a-In-Zn-O (cation ratio In:Zn = 1:5), O atom (bonded to 1 In and 3 Zn; 3.65 Å from the defect) at an O vacancy (charge 0; the missing O was bonded to 4 Zn; nearest metals Zn at 1.7 Å, Zn at 1.9 Å, Zn at 2.1 Å, Zn at 2.8 Å and Zn at 2.9 Å) by LAK on r²SCAN geometries (remark: such values missed their lab check; a learned potential made the glass; it may ionize in a larger cell) → electric quadrupole coupling constant C_Q of the O-17 nucleus 3.88 MHz
SiH3N(CH3)2 + HI → SiH2IN(CH3)2 + H2 (gas-phase protonolysis) by r²SCAN-D4//ωB97X-D3(BJ) (remark: the same calculation in ωB97M-V missed its lab check on activation energies) → 298 K activation enthalpy for the singlet channel measured from the separated-reactant asymptote 85.0 kJ/mol
substitutional As impurity at a lattice site 2.2 Å beneath the (110) surface of W by BEEF-vdW on rescaled rev-vdW-DF2 geometries (remark: the same calculation in rev-vdW-DF2 missed its lab check on pure metals) → substitutional incorporation energy (As source: gaseous AsH3 minus 3/2 H2, W sink: crystalline W) 1.24 eV, energy of segregation from the corresponding site 4.4 Å deep to this site (negative if favorable) 0.20 eV
tetragonal HfO2 (P42/nmc), clamped to the polar phase's (011) plane at +3% biaxial strain, in its own lowest orientation by DFT-LDA (remark: the same calculation in r2SCAN+rVV10 missed its lab check; the tetragonal cell is distorted, and is tetragonal only on average) → energy referenced to the polar Pca21 film 53.6 meV per formula unit
gas-phase dissociative ionization e⁻ + BMe2(OSiH3) → BMe(OSiH3) + CH3⁺ + 2 e⁻ by CCSD(T)//ωB97X-D3(BJ) (remark: not checked against measurements) → thermochemical onset at 0 K 14.14 eV
hexagonal LaZn5 in No. 191, r2SCAN structure by r²SCAN + SOC + Boltzmann transport with a constant mean free path (remark: the same calculation in r2SCAN missed its lab check) → weak-field ordinary Hall coefficient at 295 K with the magnetic field along the a axis 1.52 ×10⁻¹⁰ m³/C, ordinary weak-field Hall coefficient at 295 K with the field along the c axis (negative for electron-like carriers) 6.18 ×10⁻¹⁰ m³/C, ordinary Hall coefficient R0 in the weak-field limit at 295 K, averaged over directions (negative for electron-like carriers) 3.07 ×10⁻¹⁰ m³/C
the aqueous cleavage of the Si-O bond of Si(OH)2-O in the ring Si(OH)2O(Si(OH)2O) (a cluster model of strained SiO2) by HF, 3 further explicit waters, etchant at 1 mol/L, associative path by ωB97M-V/SMD//B3LYP-D4 (remark: this method missed its lab check) → Gibbs free energy of association of the separated reactants into the reactant complex at 25 °C 12.8 kJ/mol, Gibbs free energy of the first transition state (Si-F bond formation and H transfer) relative to the separated reactants at 25 °C 25.2 kJ/mol, ΔG of the adduct intermediate with respect to the separate reactants at 25 °C -18.3 kJ/mol, ΔG of the product complex vs. separated reactants (25 °C) -93.9 kJ/mol
α-quartz SiO2 in No. 154, C-vacancy pair (C_{Si}–V_{O}), charge +2, C1 symmetry, local vibrational mode: the highest of 2 found about its light atoms, mainly a stretch of O-C by RPBE at r²SCAN's lattice (remark: its lab check passed, but had no case like this; further local modes may be missing) → harmonic frequency ω 1485 cm-1
bare Ru(0001), ordered monolayer of the thiol C10H5F17S (R-SH → RS* + ½ H2, R = 1H,1H,2H,2H-perfluorodecyl), 2.27 molecules per nm², 1 per cell by rev-vdW-DF2 → gauche defect count of the molecular tails 0 per cell, average number of bonds to the surface 3 per molecule, bond length ⟨r(S_mol–Ru_surf)⟩ 2.32 Å
gaseous PdI2, name: palladium diiodide by CCSD(T)//ωB97X-D3(BJ) (remark: not checked against measurements; probably a little low, as the bonds to iodine come out too short) → vertical electron affinity 2.36 eV, VDE (anion) 4.23 eV
gas-phase dissociative ionization e⁻ + Si(vinyl) → Si + C2H3⁺ + 2 e⁻ by CCSD(T)//ωB97X-D3(BJ) (remark: not checked against measurements) → thermochemical onset at 0 K 12.03 eV
single-layer WS2 nanosheet, recoil ejection of S from the surface, kick 25° from the outward normal at a random open azimuth to the S atom, which has 3 S-W bonds to the surface and is outermost, 1.39 nm² cell at 0 K by r²SCAN molecular dynamics (remark: not checked against measurements) → threshold recoil energy Eth 6.44 eV, threshold recoil energy divided by the unrelaxed removal energy 1.03
amorphous InGaZnO4 with a low mass density of 4.75 g cm⁻³, interstitial H (charge 0; as H on metal; nearest metals Zn at 1.6 Å, Ga at 3.5 Å, Ga at 4.1 Å, Ga at 4.2 Å and In at 4.4 Å) by HSE06 on r²SCAN geometries (remark: not checked against measurements; a learned potential made the glass; this form is never the stable one in HSE06) → rms width of the whole ESR spectrum from In, Ga and H hyperfine coupling 15.5 mT, standard deviation σ of the entire In, Ga and H hyperfine pattern in ESR after removing the nucleus with the largest contribution 6.2 mT, spin-density participation ratio normalised to a cell of about 170 atoms 0.029
gas-phase dissociative electron attachment e⁻ + BMeCl2 → BMeCl⁻ + Cl by PBE0-D3(BJ)//ωB97X-D3(BJ) (remark: not checked against measurements) → thermochemical onset at 0 K 4.70 eV
the reaction PtCl2(CO)2(g) + H2(g) → Pt(s) + 2 CO(g) + 2 HCl(g) by ωB97M-V with measured sublimation enthalpies (remark: this method missed its lab check) → 298 K reaction enthalpy -0.10 eV
fluorinated beta-Ga2O3(010), 11.6 F/nm², ligand transfer F* + Hhfac → hfac* + HF, which hands hfac to a top Ga atom (originally bonded to 3 F and 2 O), 1.37 nm² cell by r²SCAN+rVV10 (remark: this method missed its lab check on barriers; a lower path may exist; the surface is metastable, as it has a lower form) → Ea from the adsorbed state 0.68 eV, transition state energy with respect to the separated reactants -0.82 eV, reverse activation barrier relative to the adsorbed products 0.67 eV, effective barrier including desorption, defined as the largest rise from any state to a later state 0.94 eV
tetragonal NbAs in No. 109 by PBEsol on rescaled r²SCAN geometries (remark: not checked against measurements) → bulk ballistic G/A along [010] (T = 300 K) 0.0543 ×10¹⁵ S/m²
amorphous Si3N4 surface with 4.3 F/nm² and 4.3 NH/nm², etch step (*N)SiF3 + HF(g) + NH3(g) → *NH + NH3(g) + SiF4(g) (HF breaking the last Si-N back bond, with NH3 as the proton's relay; once the site has reacted with 2 HF), at the Si that starts bonded to F at 1.57, F at 1.58, F at 1.58 and N at 1.67 Å, whose 1.67 Å bond breaks, 1.16 nm² cell by transition-state theory on RPBE//r²SCAN+rVV10 (remark: r2SCAN+rVV10 missed its lab check on barriers; its edge-sharing tetrahedra may be unusually reactive; one patch of a glass that a learned potential made; one site of one small amorphous model; the products lie above the transition state; the surface is metastable, as it has a lower form) → log10 of the rate constant in s⁻¹ for passage from the adsorbed state through the TS at 25 °C -3.5, log10 of the rate constant in s⁻¹ for passage from the adsorbed state through the TS at 250 °C 2.7, log10 of the rate constant in s⁻¹ for passage from the adsorbed state through the TS at 600 °C 6.0
amorphous In-Ga-Zn oxide (In:Ga:Zn = 5:1:6), O atom (neighbours Zn at 1.97 Å (which has 4 O), Zn at 2.06 Å (5 O), In at 2.09 Å (6 O)), defect-free, quenched sample 3, 1 eV broadening, energy scale calibrated to ZnO's measured peak by r²SCAN with half a core hole (remark: not checked against measurements; a learned potential made the glass) → O K-edge XAS peak cross-section (1st of 5 peaks) 0.92 Mb, cross section at the 2nd of 5 maxima in the O K-edge NEXAFS 1.13 Mb, O K-edge XAS peak height (absolute cross section, 3rd of 5 peaks) 0.82 Mb, photoabsorption cross-section σ at O K-edge peak 4 of 5 0.58 Mb, photoabsorption cross-section σ at O K-edge peak 5 of 5 0.43 Mb
cubic CdTe, H-H pair (H_{i}–H_{i}), in its lowest form at each charge by r2SCAN meta-GGA (remark: not checked against measurements) → relaxation volume in charge state 0 5.7 Å3, minimum dE_f/dε over defect orientations for biaxial tensile strain in the (001) plane, charge state 0 -15 meV/%, maximum dE_f/dε over defect orientations for biaxial tensile strain in the (001) plane, charge state 0 -7 meV/%, strain sensitivity of the defect formation energy under [110] uniaxial tensile stress, signed minimum over orientations (q = 0) -8 meV/%, strain derivative of the defect formation energy for uniaxial stress along [110] (tensile strain positive), charge state 0, maximum over defect orientations -3 meV/%
monoclinic ScAl7N8 in No. 8, Ti interstitial defect, an ordered alloy, in the growth that favours it most, with chemical potentials relative to the elements of -0.99 eV for Ti by r²SCAN with HSE06 band edges (remark: a lower state may be missing; the host itself is unstable; the chemical potentials are unsure; an unsure finite-size correction; not checked against measurements) → formation energy at the VBM for charge state +4 -4.50 eV, formation energy at the VBM for charge state +3 -3.06 eV, formation energy at the VBM for charge state -4 29.12 eV
ZrO2 + 6.25 at.% Al (cation basis), orthorhombic Pbca, antipolar, with 1.56% of O sites empty to balance the dopant charge, clamped to the polar phase's (001) plane at -3% biaxial strain, in its own lowest orientation, one quasi-random Zr30Al2O63 cell by r²SCAN+rVV10 (remark: not checked against measurements) → shortest cell edge in the pseudocubic setting 4.892 Å, second-longest pseudocubic lattice parameter 5.099 Å, longest pseudocubic lattice parameter 5.277 Å
a single Ti adatom on bare θ-TaN(0001), ending in Ta by r²SCAN+rVV10 (remark: this method missed its lab check on metal adatoms; the program warned about an electronic state; the slab's magnetism may be an artefact) → adatom binding energy relative to the free atom (negative = bound) -5.230 eV
amorphous phase of In-Ga-Zn-O with 2:3:1 cation stoichiometry, O atom (bonded to 1 In and 2 Ga; 2.86 Å from the defect) at interstitial H (charge -1; as a hydroxyl; nearest metals Ga at 2.5 Å, Ga at 2.6 Å, Ga at 2.6 Å, In at 2.9 Å and In at 2.9 Å) by r2SCAN meta-GGA (remark: such values missed their lab check; a learned potential made the glass; it may ionize in a larger cell; metals trap two of the electrons, and in HSE06 such forms are almost never as stable as charge +1) → electric quadrupole coupling constant C_Q of the O-17 nucleus 4.70 MHz, electric-field-gradient (EFG) asymmetry η 0.42